DFT results

crystal & space group & case & theory & remark & formation energy [eV] \\
\hline
W$_{4}$STe$_{7}$ & P3m1 & neutral Te vacancy defect (site 7 of 7), 36-atom cell, from the pure elements & HSE06 hybrid DFT & doubtful: it includes the strain energy of another functional's geometry & 2.7 \\
CsH$_{4}$AlO$_{2}$F$_{4}$ & C2/c & neutral interstitial H, 24-atom cell, from the pure elements & optPBE-vdW & doubtful: it includes the strain energy of another functional's geometry & 2.6 \\
InGa2N2As & P3m1 & neutral As-on-In antisite (site 1 of 2), 48-atom cell, from the pure elements & r2SCAN+D4 & doubtful & 3.0 \\
MgTiTa2O8 & C2 & neutral O vacancy (next to 2 Ta and 1 Ti), 48-atom cell, from the pure elements & WC & doubtful: it includes the strain energy of another functional's geometry & 5.5 \\